DFT results

Compound; Space group; Functional; Remark; Result
Br1 Cl1 H2 K4; P2/m; DFT (LDA); doubtful; hole eff. mass (directional harmonic avg.) 2.936 m_e
Ag1 Au1 Ba1 S2; Cmme; optPBE-vdW; -; hole eff. mass (directional harmonic avg.) 0.369 m_e
LiCa2AsO; P4/mmm; DFT-PBEsol; -; "hole eff. mass (directional harmonic avg.) 0.133 m_e; G_VRH 54.33 GPa; E_VRH 128.6 GPa; elastic constant C11 152.2 GPa; elastic constant C12 33.57 GPa"
Br3 Cl1 Sb4 Se4; Cm; r²SCAN+D3(BJ)-ATM; -; "hole eff. mass (directional harmonic avg.) 0.843 m_e; ΔH_mix relative to SbSeCl (P63mc) and SbSeBr (P63mc) 0.784 meV/atom"